Calculated properties

With BLYP, we obtain for rock-salt YSe [Fm$\bar{3}$m, No. 225] a calculated energy band gap of 0.00 eV. In the lab, it shows a band gap of 0 eV (a metal, no gap).
With rev-vdW-DF2, we obtain for monoclinic CuBiO$_2$ [P2$_1$/m, No. 11] an E$_{form}$ of -1.04 eV atom⁻¹.
With DFT-HSE06, we obtain for HfO2 [Pbcn] (-0.75% uniaxial strain along [001]) a maximum first-shell Hf–neighbour separation r$_{max}$ of 2.153 angstrom and an average lateral strain of 0.206 %.
Calculations on tetragonal Sc$_3$Cd$_2$In [P4/mmm, No. 123] (+1.2% (100) biaxial strain) with BEEF-vdW yield a V/N of 22.8 Å3/atom.
Calculations on tetragonal ordered LiMg$_{0.5}$Cd$_{0.5}$P [P$\bar{4}$m2, No. 115] with DFT-HSE06 yield an electron band mass of 0.31 m₀.
With BEEF-vdW, we obtain for rhombohedral ordered Ba$_{0.5}$Sr$_{0.5}$LaNO [R3m, No. 160] (R3m atomic arrangement with 10% mixed pairs) (remark: doubtful: it includes the strain energy of another functional's geometry) an E$_{form}$ of -1.97 eV atom⁻¹.
With GW (G0W0 from r²SCAN), we obtain for orthorhombic ordered Ga$_{0.5}$In$_{0.5}$P$_{0.5}$As$_{0.5}$ [P222$_1$, No. 17] a calculated energy band gap of 1.21 eV.
Calculations on orthorhombic CrIrTe [Cmcm, No. 63] (at p = 6 GPa) with rVV10 yield a 589 nm reflectivity of 59.49 %, a RI at 589 nm of 4.931, a k (589 nm) of 3.676, a RI at 193 nm of 1.447 and a k (193 nm) of 2.023.